Calculated properties

CoSi2 (space group Fm-3m), interstitial Ge
functional: LAK + defect scattering theory
remark: not checked against measurements
residual resistivity increase per at.% of defects, dilute limit: 5.93 μΩ cm per at.%